Calculated properties

Compound, Symmetry, Case, Functional, Remark, Energy of formation [eV]
tantalum tungsten selenide TaWSe₄, "P-6m2, hexagonal", "neutral Ta vacancy (V_Ta), 24-atom supercell, elemental reference states", PBE, doubtful: it includes the strain energy of another functional's geometry, 3.7